DFT results

When a neutral Se vacancy (site 3 of 3) in Mg4Zn4S5Se3 (space group P3m1) (48-atom cell, from the pure elements) is calculated with HSE (remark: doubtful: it includes the strain energy of another functional's geometry), the E_f is 3.82 eV.

When neutral Ga on the Al site (site 2 of 4) in ordered Ga₀.₃₇₅Al₀.₆₂₅As (space group Pmm2) (64-atom cell, chemical potentials of the pure elements) is calculated with PET-OMAD-S (machine-learned potential), the E_f is 0.26 eV.

When a neutral Pd vacancy (next to 2 Cu, 6 In and 6 Pd) in Pd₆CuIn₅ (space group C2/m) (24-atom cell, chemical potentials of the pure elements) is calculated with PET-OMat-S (machine-learned potential), the E_f is 0.86 eV.

We ran SevenNet-0 (machine-learned potential) on a neutral In self-interstitial in InBi₄Se₇ (space group P3̄m1) (36-atom cell, chemical potentials of the pure elements) (remark: doubtful: it includes the strain energy of another functional's geometry) and found that its E_f is 0.81 eV.

We ran GGA-PBEsol on neutral Zn on the In site in Mg₅Zn₂In (space group Fmmm) (32-atom cell, chemical potentials of the pure elements) and found that its E_f is 0.13 eV.

When a neutral Te vacancy in La₄As₂TeS (space group Imma) (32-atom cell, chemical potentials of the pure elements) is calculated with GGA-PBEsol, the E_f is 3.83 eV.

When a neutral C vacancy in Nb₄AuSiC₂ (space group P6̄m2) (32-atom cell, chemical potentials of the pure elements) is calculated with HSE (remark: doubtful: it includes the strain energy of another functional's geometry), the E_f is 2.78 eV.

When a neutral Fr self-interstitial in FrAgS (space group Cmcm) (24-atom cell, chemical potentials of the pure elements) is calculated with r²SCAN, the E_f is 2.36 eV.

We ran SevenNet-0 (machine-learned potential) on a neutral Pd vacancy in Pt₃Pd₂Zn₄ (space group P3̄m1) (36-atom cell, chemical potentials of the pure elements) and found that its E_f is 1.10 eV.

We ran DFT-LDA on a neutral Mg vacancy in Mg₃Y₃IrPt₂ (space group P31m) (27-atom cell, chemical potentials of the pure elements) (remark: doubtful: it includes the strain energy of another functional's geometry) and found that its E_f is 2.25 eV.

When neutral Ag on the In site in MnAgIn₂Se₄ (space group I4̄2m) (32-atom cell, chemical potentials of the pure elements) is calculated with r2SCAN+rVV10, the E_f is -0.50 eV.

When a neutral Au vacancy (next to 6 Ag, 3 Au and 3 Sn) in Au₃Ag₄Sn₂ (space group C2/m) (36-atom cell, chemical potentials of the pure elements) is calculated with vdW-DF-C09 (remark: doubtful: it includes the strain energy of another functional's geometry), the E_f is 0.91 eV.

When neutral Ca on the Ba site (site 1 of 2) in ordered Ba₀.₇₅Ca₀.₂₅F₂ (space group I4/mmm) (24-atom cell, chemical potentials of the pure elements) is calculated with HSE (remark: doubtful: it includes the strain energy of another functional's geometry), the E_f is 0.31 eV.

We ran HSE on a neutral Rh self-interstitial in Sc₂Rh₅P₂ (space group P4/mmm) (36-atom cell, chemical potentials of the pure elements) (remark: doubtful: it includes the strain energy of another functional's geometry) and found that its E_f is 1.36 eV.

When a neutral O interstitial in Nb2Rh3Ni3 (space group Pmmm) (32-atom cell, from the pure elements) is calculated with r²SCAN, the E_f is 2.80 eV.

When neutral Pd on the W site in MgWPd₆ (space group P4/mmm) (32-atom cell, chemical potentials of the pure elements) is calculated with r2SCAN+D3(BJ) (remark: doubtful: it includes the strain energy of another functional's geometry), the E_f is -0.11 eV.